Calculated properties

compound & symmetry & functional & ΔH$_{f}$ [eV per atom] \\
\hline
monoclinic Cs$_{4}$Cd$_{2}$SeS$_{3}$ & Cm & r2SCAN+D3(BJ)-ATM & -1.25 \\
tetragonal GaVO$_{4}$ & I$\bar{4}$ & PBEsol & -2.16 \\